Computed values

Q: What does HSE06 give for an Al–Sc defect pair (Al<sub>Hf</sub>–Sc<sub>Hf</sub>) in HZO (space group Pc) (polar orthorhombic phase, Hf and Zr in alternate (001) planes, charge -1, spin 1/2, about C1 symmetry, nucleus: O with 1 Al at 1.99 Å, 1 Hf at 2.05 Å and 1 Zr at 2.19 Å, 2.33 Å from the atom with the most spin) (remark: this charge is never the stable one)?
A: The site-projected net spin of p character (PAW sphere) is 0.161 electrons.

Q: What does HSE06 give for Co on Si's site in Si2N2O (space group Cmc21) (charge +1, spin 3, about C1 symmetry, nucleus: N with 2 Si at 1.75 to 1.76 Å and 1 Co at 1.91 Å, 1.91 Å from the atom with the most spin)?
A: The site-projected net spin of p character (PAW sphere) is 0.525 electrons.